DFT results

| compound | theory | result |
|---|---|---|
| crystal of WSe2 with arsenic doping of 10^17.1 per cm³, thermally annealed at 425 °C following 1100 °C growth at anion share 0.3 under hydrogen at 10^−3.5 bar | VASP (PBEsol with hybrid band edges) | log10 of the holes per cm³ 16.44; acceptor level 0.189 eV; supersaturation -0.870 eV |
| Ge, doped with 10^20 cm⁻³ Al, grown at 850 °C | VASP (PBEsol) | log10 of the holes per cm³ 20.00; acceptor level 0.00692 eV; supersaturation -0.521 eV |
| MgTe doped to 10^16.5 cm⁻³ with sodium and grown at 325 °C with the anion chemical potential a fraction 1 of the way from the anion-poor to the anion-rich limit | Our DFT code (r2SCAN) | log10 of the holes per cm³ 15.75; log10 of the solubility per cm³ 16.09; supersaturation 0.0465 eV |
| 4H-SiC, doped with 10^20.2 cm⁻³ Al, grown at 2200 °C with anion share 1 | VASP (PBEsol with hybrid band edges) | log10 of the holes per cm³ 17.84; acceptor level 0.354 eV; supersaturation -0.126 eV |
| 900 °C-grown Ge_(1−x)Si_x:Ga (x = 43%, Ga concentration 10^19.85 cm⁻³) | VASP (PBEsol with hybrid band edges) | log10 of the holes per cm³ 19.85; acceptor level 0.0232 eV; log10 of the compensating charge per cm³ 13.92; supersaturation -0.249 eV |
| crystal of ZnTe with arsenic doping of 10^18.3 per cm³, thermally annealed at 500 °C following 1000 °C growth at anion share 0.5 under hydrogen at 10^−1 bar | VASP (PBEsol) | log10 of the holes per cm³ 18.94; acceptor level 0.0447 eV; log10 of the solubility per cm³ 20.22; supersaturation -0.800 eV |
| WS2–50% WSe2 solid solution with 10^19.8 cm⁻³ Nb doping, grown at 600 °C (anion share 0.1) | VASP (PBEsol with hybrid band edges) | log10 of the holes per cm³ 18.82; supersaturation -0.0640 eV |
| Si, doped with 10^20.4 cm⁻³ Ga, grown at 400 °C | VASP (PBEsol with hybrid band edges) | log10 of the holes per cm³ 20.04; acceptor level 0.0431 eV; supersaturation 0.746 eV |
| GaP–25% AlP solid solution with 10^19 cm⁻³ Be doping, grown at 1000 °C (anion share 0.4) | Our DFT code (r2SCAN) | log10 of the holes per cm³ 19.00; acceptor level 0.0499 eV; log10 of the compensating charge per cm³ 13.74; supersaturation -0.516 eV |
| MoSe2 doped to 10^20.55 cm⁻³ with niobium and grown at 1100 °C with the anion chemical potential a fraction 0.7 of the way from the anion-poor to the anion-rich limit | Our DFT code (r2SCAN) | log10 of the holes per cm³ 20.55; log10 of the solubility per cm³ 21.01; supersaturation -0.308 eV |
| CuGaO2:Mg ([Mg] = 10^20.6 cm⁻³, growth temperature 570 °C, anion share 0.5, Cu share 1) | VASP (PBEsol) | log10 of the holes per cm³ 19.19; log10 of the compensating charge per cm³ 13.22 |
| GaSb–33% AlSb solid solution with 10^19.9 cm⁻³ Zn doping, grown at 500 °C (anion share 0.55) | VASP (PBEsol) | log10 of the holes per cm³ 19.90; log10 of the compensating charge per cm³ 13.5; log10 of the solubility per cm³ 20.47; supersaturation -0.275 eV |